Simulation summary

At the r2SCAN+D3(BJ) level, trigonal Ga2Ag2STe3 in P3m1 (at the lattice parameters of In2Ga2STe3) shows a near-Fermi-level density of states (DOS, window half-width ≈ 0.2 eV) of 0.660 states/eV per atom.
According to LAK, cubic Ru2VSi in Fm-3m (under 10 GPa) (remark: not the ground state) has a near-Fermi-level density of states (DOS, window half-width ≈ 0.2 eV) of 0.523 states/eV per atom, a mean Fermi velocity ⟨vF⟩ of 2.233 10⁵ m/s, an electron spin polarization in an energy window around EF of 99.46 % and a highest spin magnetic moment among all atomic sites of 1.040 Bohr magnetons.